Crystal  Symmetry  Theory  Result
Li$_{3}$RaSb$_{2}$  C2/m, #12  r²SCAN+rVV10  electron effective mass along the c axis 0.25 m₀; electron m* (∥ b) 0.53 m₀; effective electron mass along a* 48 m₀
K$_{3}$ScMo$_{3}$O$_{12}$  Pca2$_{1}$, #29  DFT-r2SCAN  electron effective mass along the c axis 4.0 m₀; effective electron mass in the a direction 4.3 m₀; electron m* (∥ b) 17 m₀
C6H6N2O3  P-1  r²SCAN+rVV10  electron effective mass at 9° from c* 2.3 m₀; conduction-band effective mass at 9° from [110] 5.2 m₀; effective electron mass m*$_{e}$ (∥ [1$\bar{1}$0]) 22 m₀
FeC$_{6}$N$_{6}$H$_{4}$  P2$_{1}$/c, #14  r²SCAN+rVV10  effective electron mass m*$_{e}$ (∥ [10$\bar{1}$]) 4.8 m₀; electron m* (∥ b) 7.7 m₀; conduction-band effective mass at 9° from [101] 9.4 m₀
Tl$_{2}$NbOCl$_{5}$  I4mm, #107  r²SCAN+rVV10  ab-plane effective electron mass 1.1 m₀; electron effective mass along the c axis 7.4 m₀
C$_{12}$H$_{21}$F$_{2}$NO$_{3}$S  P2$_{1}$, #4  r²SCAN+rVV10  electron m* (∥ b) 11 m₀; conduction-band effective mass at 12° from [10$\bar{1}$] 23 m₀
C9H13NO3S2  Pmn21  r²SCAN+rVV10  electron effective mass along the c axis 1.4 m₀; effective electron mass in the a direction 3.5 m₀; electron m* (∥ b) 7.5 m₀
EuReH$_{9}$  P6$_{3}$/mmc, #194  DFT-r2SCAN  ab-plane effective electron mass 1.6 m₀; electron effective mass along the c axis 0.85 m₀
KBe2GaF8  C2/m  DFT-r2SCAN  electron m* (∥ b) 0.67 m₀; effective electron mass along a* 0.74 m₀; electron effective mass along the c axis 0.91 m₀
NaCoS2  P-3m1  DFT-r2SCAN  ab-plane effective electron mass 0.60 m₀; electron effective mass along the c axis 1.2 m₀
Ba$_{4}$As$_{2}$Te  I4$_{1}$/amd, #141  r²SCAN+rVV10  ab-plane effective electron mass 0.29 m₀; electron effective mass along the c axis 0.50 m₀
Dy(SeO$_{3}$)Cl  Pnma, #62  DFT-r2SCAN  electron m* (∥ b) 1.7 m₀; electron effective mass along the c axis 9.9 m₀; effective electron mass in the a direction 10 m₀
C3H9ClN2O2  P21  r²SCAN+rVV10  electron m* (∥ b) 1.8 m₀; electron mass 2° off the c-axis 8.0 m₀
Np$_{2}$ONS  P3m1, #156  DFT-r2SCAN  ab-plane effective electron mass 9.2 m₀; electron effective mass along the c axis 42 m₀
IrSe2F  C2/m  DFT-r2SCAN  conduction-band effective mass at 14° from [101] 0.29 m₀; electron m* (∥ b) 0.33 m₀; conduction-band effective mass at 5° from [10$\bar{1}$] 1.0 m₀
NiIn$_{2}$SnO$_{6}$  R3, #146  r²SCAN+U  ab-plane effective electron mass 0.23 m₀; electron effective mass along the c axis 0.24 m₀
CsSrVBr$_{6}$  P312, #149  r²SCAN+U+rVV10  ab-plane effective electron mass 12 m₀; electron effective mass along the c axis 12 m₀
La$_{3}$CrTi$_{3}$O$_{12}$  P1, #1  r²SCAN+U  conduction-band effective mass at 13° from [110] 0.77 m₀; conduction-band effective mass at 13° from [1$\bar{1}$0] 0.79 m₀
LiBeF$_{3}$  C2/c, #15  DFT-r2SCAN  electron effective mass at 5° from c* 0.69 m₀; electron m* (∥ b) 0.72 m₀; electron m* at 5° relative to the a axis 0.77 m₀
MgTcCl$_{6}$  C2/m, #12  r²SCAN+rVV10  effective electron mass m*$_{e}$ (∥ [101]) 0.80 m₀; effective electron mass m*$_{e}$ (∥ [10$\bar{1}$]) 2.5 m₀; electron m* (∥ b) 24 m₀
Ag$_{2}$V$_{3}$PoS$_{6}$  P$\bar{6}$2m, #189  DFT-r2SCAN  ab-plane effective electron mass 6.2 m₀; electron effective mass along the c axis 0.42 m₀
V2BrCl3  C2/m  r²SCAN+U+rVV10  electron m* (∥ b) 1.6 m₀; electron effective mass along the c axis 3.0 m₀
ordered Cs$_{2}$Te$_{0.5}$Se$_{0.5}$  P4/mmm, #123  r²SCAN+rVV10  ab-plane effective electron mass 0.36 m₀; electron effective mass along the c axis 0.34 m₀
SrMg$_{30}$NiO$_{32}$  P4/mmm, #123  r²SCAN+U  electron effective mass along the c axis 22 m₀